DFT results

* CaZrO₃ (calcium zirconate) in Amm2, constrained to the PbZrO₃ lattice: TASK strong optical absorption onset E_onset at 10 μm⁻¹ 5.931 eV, R(589 nm) 9.526 %, refractive index at 589 nm 1.893, imaginary refractive index (589 nm) 0.000, refractive index at 193 nm 2.697, imaginary refractive index (193 nm) 0.443 [experiment: unstrained CaZrO3 (orthorhombic perovskite, Pnma): refractive index = 2.05 (at 589 nm, least principal value)]